Simulation summary

r2SCAN meta-GGA predicts that orthorhombic TiBaOF4 in Pbcm has a one-dimensional rms displacement of Ba atoms at 0 K of 0.040 angstrom, a one-dimensional rms displacement of Ti atoms at 0 K of 0.040 angstrom, a one-dimensional rms displacement of O atoms at 0 K of 0.059 angstrom and a one-dimensional rms displacement of F atoms at 0 K of 0.067 angstrom.